At the r2SCAN+rVV10 level, RbKCuP (Pbcm) shows a crystal density of 3.38 g/cm³, an E_hull (compound itself excluded from the hull) of 2 meV per atom and a cohesive energy per atom of 2.77 eV per atom.